At the rVV10 level, trigonal TaHf$_{4}$Se$_{10}$ (space group P$\bar{3}$m1) shows an enthalpy of formation of -1.1 eV per atom. At the HSE06 level, a (010) film of Cu5Sb (about 8 Å thick, with As for the outermost Sb) (remark: doubtful) shows a density of electronic states g(E) within roughly 0.2 eV on either side of the Fermi level of 0.162 states/eV per atom. According to LDA, monoclinic Ti$_{6}$C$_{5}$ (space group C2/m) has a density of electronic states g(E) within roughly 0.4 eV on either side of the Fermi level of 0.327 states/eV per atom. At the LDA level, trigonal GaCo$_{2}$Ge$_{2}$(0001) (space group P$\bar{3}$m1) (t$_{film}$ = 14.1 Å) shows a density of electronic states g(E) within roughly 0.2 eV on either side of the Fermi level of 0.410 states/eV per atom. According to r2SCAN, Fe substituting for Ru (Fe$_{Ru}$) in hexagonal Ru$_{2}$B$_{3}$ (space group P6$_{3}$/mmc) (on 1 of 16 sublattice sites) has a density of electronic states g(E) within roughly 0.4 eV on either side of the Fermi level of 0.213 states/eV per atom. At the PBEsol level, LaPtRhGe2 (space group P4/nmm) shows a softest optical mode frequency at q = 0 (negative if unstable) of 68.13 cm⁻¹. According to HSE03, hexagonal SnZrScC(11$\bar{2}$0) (space group P$\bar{6}$m2) (t$_{film}$ = 6.7 Å) has a density of electronic states g(E) within roughly 0.2 eV on either side of the Fermi level of 0.493 states/eV per atom. According to r2SCAN, Cd substituting for Al (Cd$_{Al}$) (next to 4 Co and 4 Ni) in orthorhombic Al$_{4}$Ni$_{3}$Co (space group Pmmm) (on 1 of 16 sublattice sites) has a density of electronic states g(E) within roughly 0.4 eV on either side of the Fermi level of 0.505 states/eV per atom. According to HSE06, ZrInSn (space group Cmcm) has a density of electronic states g(E) within roughly 0.2 eV on either side of the Fermi level of 0.421 states/eV per atom. At the r2SCAN+SOC level, the (001) surface of Zr8Au (space group I4/mmm) (4.2 Å film) shows a theoretical bandgap of 0.0 eV. According to r2SCAN+SOC, tetragonal SrHN(110) (space group I4mm) (t$_{film}$ = 13.2 Å) has a conduction band minimum below the vacuum level of 1.0 eV. According to PBEsol, orthorhombic Ni$_{2}$CoRu$_{4}$ (space group Fmm2) has a magnetization M of 0.1 Bohr magnetons per atom.